Simulation summary

| Formula | Space group | System | Method | Length of the most stretched Mo–Si bond at 0% tensile strain [angstrom] | Length of the most stretched Mo–Si bond at 1% tensile strain [angstrom] | Length of the most stretched Mo–Si bond at 2.5% tensile strain [angstrom] | Length of the most stretched Mo–Si bond at 5% tensile strain [angstrom] | Length of the most stretched Mo–Si bond at 7.5% tensile strain [angstrom] | Length of the most stretched Mo–Si bond at 10% tensile strain [angstrom] |
|---|---|---|---|---|---|---|---|---|---|
| MoSi2 | I4/mmm, #139 | C11b, uniaxial tension along [001] superimposed on a constant 8 GPa hydrostatic pressure, remaining stresses relaxed, stress and strain zeroed at the hydrostatic state | r2SCAN | 2.592 | 2.619 | 2.660 | 2.731 | 2.804 | 2.879 |